Calculated properties

formula	symmetry	case	functional	remark	DOS within ~0.4 eV of EF [states/eV per atom]
Sr2Cu3Al6	P31m	-	GGA-PBEsol	-	0.452
SrCaInN	Cmcm, #63	Ca-site Mg (Mg_Ca), site fraction 1/8	GGA-PBEsol	-	0.311
MgCo6P4	P-6m2	C substituting for P (9-fold site), 1 in 12	HSE	-	0.285
Ni9GeSb2	P4/mmm	Pt substituting for Ni (site 4 of 4), 5.56% Pt	HSE	-	0.415
Nb4SiC2P	P-6m2, #187	Si-site Sn (Sn_Si), site fraction 1/4	HLE17	-	0.423
Ag3AsO4	P-43n, #218	Ag-site Al (Al_Ag), with 16.7% aluminum	WC	doubtful: the average over energy may be far from the value at the Fermi level itself, and can even change the other way	0.276
Sc4NiCu3	P4/mmm, #123	neutral missing Sc atom (V_Sc) (8-fold site), 32-atom supercell	r2SCAN+rVV10	-	0.704
LaMnAl3	Pm-3m, #221	neutral Al antisite on the La site (Al_La), 40-atom supercell	HSE	-	0.285
HfTiGa2	P4/mmm, #123	-	r2SCAN+SOC	-	0.617
Ca2AuAg	Fm-3m	neutral Au vacancy, 32-atom cell	MS0	-	0.616
AuAgIn	P3m1, #156	-	HSE	doubtful	0.242
La2RuNi3Si4	P-4m2	Pd substituting for Ru, 1 in 4	r²SCAN	-	0.491